First-principles data

DFT (PBE) gives tetragonal strontium magnesium tungstate (-3.6% (001) biaxial strain, out-of-plane dimension fixed) a strain energy of 34.87 meV per atom and a mean in-plane stress (negative in compression) of -12.93 GPa.